DFT results

Q: What does r2SCAN give for Gd3In5O12 in P-3m1?
A: The energy of formation is -2.51 eV/atom.

Q: What does r²SCAN+rVV10 give for Pb2TiO5 in Pbam?
A: The energy of formation is -1.94 eV/atom.

Task: estimate the r2SCAN result for Mn3Cu2 in I4/mmm.
Answer: energy of formation -0.07 eV/atom

Q: What does r2SCAN give for SnTa in P3̄m1?
A: The energy of formation is 0.03 eV/atom.